Simulation summary

## Co2PtNi2, (001) thin film, ~8 Å slab cut parallel to {110} of the tetragonal parent structure, with Fe occupying the outermost Co sites
DFT (PBEsol) results
avg. NN distance r_NN: 2.416 Å
vertical distance between the top and bottom atoms: 7.017 Å
first-neighbor distance from a substitutional site to the film's host atoms: 2.368 Å

## NiAu2Sn4 [C2/m]
r2SCAN meta-GGA results
density of states N(E) averaged over approximately E_F ± 0.2 eV: 0.361 states/eV per atom

## RuGa2Al6 [P31m], neutral antisite aluminum on the gallium sublattice (AlGa), 27-atom supercell
TPSS results
density of states N(E) averaged over approximately E_F ± 0.4 eV: 0.292 states/eV per atom

## AgSnInSe3 [Cmcm]
DFT-LDA results
calculated largest eigenvalue gap in the neighborhood of the Fermi level: 0.500 eV
calculated energy separation between the highest filled and lowest empty states: 0.500 eV

## Cd2SeTe [P-4m2], neutral tellurium self-interstitial (Te_i), pure-element reservoirs, 32-atom supercell
DFT (PBEsol) results
energy of formation: 1.51 eV

## MgRh2Al [P4/mmm]
optB88-vdW results
density of states N(E) averaged over approximately E_F ± 0.4 eV: 0.310 states/eV per atom

## A15 Mo3Ir, lead dopant on an iridium site (PbIr), 25% Pb doping
r2SCAN meta-GGA results
density of states N(E) averaged over approximately E_F ± 0.4 eV: 0.864 states/eV per atom

## H2HgNCl [Pmma], 2D slab, 2-layer-thick film
r2SCAN+D4+SOC results
calculated minimum direct energy gap: 1.975 eV

## Ca2MnO3 [Immm]
MACE-MPA-0 (machine-learned potential) results
cell volume per atom: 13.2 Å³ per atom

## BaO6Br2 [C2/c], neutral bromine-site vacancy (VBr), 36-atom supercell
DD-RSH-CAM results
calculated largest eigenvalue gap in the neighborhood of the Fermi level: 6.708 eV
calculated energy separation between the highest filled and lowest empty states: 6.708 eV
net μ_spin per cell: 1 Bohr magnetons
maximum spin magnetic moment on a single atom: 0.416 Bohr magnetons

## Ta2ZnBr2Cl4 [C2/m]
vdW-DF2 results
remark: doubtful: it includes the strain energy of another functional's geometry
E_mix (ref. Ta2ZnBr6 and Ta2ZnCl6, both C2/m): 18.41 meV per atom

## TaWCr2 [Fm-3m]
HSE06 hybrid DFT results
calculated bandgap: 0.00 eV